Simulation summary

When a zirconium atom occupying an aluminum lattice site in Ta4AlC3 MAX phase (12.5% Zr-doped) is calculated with GAM, the electronic density of states near the Fermi level (within about 0.4 eV) is 0.333 states/eV per atom.